First-principles data

| formula | symmetry | case | method | remark | E_form [eV] |
|---|---|---|---|---|---|
| PdSi₂P₃ | Imm2, #44 | neutral Si self-interstitial (Siᵢ), 30-atom cell, from the pure elements | optB88-vdW | doubtful: it includes the strain energy of another functional's geometry | 2.99 |
| Al₅GaAg | P4/mmm, #123 | neutral Ag vacancy (VAg), 28-atom cell, from the pure elements | DFT-HSE06 | doubtful: it includes the strain energy of another functional's geometry | 0.79 |
| HgS | P4₂/mnm, #136 | neutral S vacancy (VS), 32-atom cell, Hg-rich | PET-MAD-S 1.6+D3(BJ) (machine-learned potential) | - | 0.84 |
| Ti₄Zr₃HfN₄ | Pm, #6 | neutral Zr self-interstitial (Zrᵢ), 24-atom cell, from the pure elements | DFT-r2SCAN | - | 4.88 |
| Al₂AgTe₄ | P-42m, #111 | neutral Ag vacancy (VAg), 28-atom cell, from the pure elements | DFT-r2SCAN | - | -0.25 |
| Sn₂GeS₃Se₃ | P3m1, #156 | neutral S on the Ge site (SGe), 36-atom cell, from the pure elements | PET-OMat-S+D3(BJ) (machine-learned potential) | - | 1.50 |
| Cs₂S | Pnma, #62 | neutral Cs vacancy (VCs) (4-fold site), 48-atom cell, Cs-rich | PET-OMAD-S (machine-learned potential) | - | 1.53 |
| Nb5WC3N3 | P3m1 | neutral N vacancy (site 1 of 3), 48-atom cell, from the pure elements | optB88-vdW | doubtful: it includes the strain energy of another functional's geometry | 3.99 |